{"compound": "indium gallium zinc oxide (InGaZnO4)", "space_group": "#10", "system": "antisite Zn on the In sublattice (Zn_In), Ga and Zn ordered in rows, charge +1, spin 1, on the In site with 6 O at a mean 2.19 Å, about Cs symmetry", "method": "r2SCAN on HSE06 geometries", "total net spin on gallium atoms [electrons]": -0.01, "total net spin on indium atoms [electrons]": -0.02, "total net spin on oxygen atoms [electrons]": 1.78, "total net spin on zinc atoms [electrons]": 0.25}